According to r2SCAN meta-GGA, Nb_Zn-doped MgZnO₂ (Pmc21) at 6.25% site fraction, 1.3×10²¹ Nb/cm³ (ordered alloy, periodic array of neutral dopants, at the undoped r2SCAN lattice, no spin-orbit coupling) (remark: the same calculation in HSE06 missed its lab check) has an E_F − E_V of 3.733 eV, an increase in the optical absorption threshold energy of 1.084 eV, a m*_opt (electrons) of 0.523 m0 and an unscreened plasma energy ħω_p of 1.87 eV.
At the r2SCAN meta-GGA level, diamond (Fd-3m) with As_C defects at a concentration of 5.5×10²¹ cm⁻³ (site fraction 3.12%) (periodic array of neutral dopants, at the undoped r2SCAN lattice, no spin-orbit coupling) (remark: the same calculation in HSE06 missed its lab check; the Fermi level is uncertain) shows an E_F − E_V of 4.575 eV.
According to LAK on r²SCAN geometries, tantalum-doped cubic SrTiO₃ (space group Pm-3m), 6.25% Ti-site substitution, 1.0×10²¹ cm⁻³ (periodic array of neutral dopants, at the undoped r2SCAN lattice, no spin-orbit coupling) (remark: the same calculation in HSE06 missed its lab check; forms that distort the whole host were lower) has an E_F − E_V of 2.776 eV, a m*_opt (electrons) of 0.759 m0 and an unscreened plasma energy ħω_p of 1.38 eV.
At the TASK on r²SCAN geometries level, tantalum-doped cubic SrTiO₃ (space group Pm-3m), 12.5% Ti-site substitution, 2.1×10²¹ cm⁻³ (periodic array of neutral dopants, at the undoped r2SCAN lattice, no spin-orbit coupling) (remark: the same calculation in HSE06 missed its lab check; forms that distort the whole host were lower) shows an E_F − E_V of 3.222 eV, a m*_opt (electrons) of 0.775 m0 and an unscreened plasma energy ħω_p of 1.93 eV.
According to TASK on r²SCAN geometries, InN:C (P6₃mc) with [C] = 4.5×10²⁰ cm⁻³ (1.39% of In sites) (periodic array of neutral dopants, at the undoped r2SCAN lattice, site symmetry m, no spin-orbit coupling) (remark: the same calculation in HSE06 missed its lab check) has an E_F − E_V of 1.712 eV, an increase in the optical absorption threshold energy of 1.233 eV, a m*_opt (electrons) of 0.317 m0 and an unscreened plasma energy ħω_p of 1.39 eV.
According to LAK on r²SCAN geometries, InSb (space group F-43m) doped with 9.0×10²⁰ cm⁻³ Se occupying 6.25% of the Sb sublattice (periodic array of neutral dopants, at the undoped r2SCAN+rVV10 lattice, no spin-orbit coupling) (remark: the same calculation in HSE06 missed its lab check; the Fermi level is uncertain; the sampled k-points may miss some valleys) has an E_F − E_V of 1.248 eV and an increase in the optical absorption threshold energy of 0.972 eV.